1. PtAu2Sn8 (C2/m): r2SCAN meta-GGA number of electrons in occupied 5d states per Pt atom 9.0, mean energy of the filled platinum 5d states measured from the Fermi level -3.85 eV, number of electrons in occupied 5d states per Au atom 9.6, mean energy of the filled gold 5d states measured from the Fermi level -5.21 eV, number of electrons in occupied 5s states per Sn atom 1.6, mean energy of the filled tin 5s states measured from the Fermi level -7.01 eV
2. monoclinic Ba₂Pt₂Ga (C2/c): r2SCAN meta-GGA interband ε2 at 3 eV 8.4, interband ε2 at 5 eV 6.5
3. Ta6RuGa (Pm-3): r2SCAN meta-GGA free-carrier plasma energy without interband screening 4.00 eV, position of the lowest plasmon resonance 21.03 eV, −ε1/ε2 at 633 nm 0.26, solar absorptivity of the opaque material 34 %, T_lum (film thickness 10 nm) 13 %, average interband dielectric loss factor ε″ over the 800–2500 nm band 54
4. rhombohedral ordered CsMg₀.₅Zn₀.₅Cl₃ (R3̄m): HSE06 hybrid DFT theoretical Eg^dir 4.99 eV, theoretical band gap including spin-orbit coupling 4.99 eV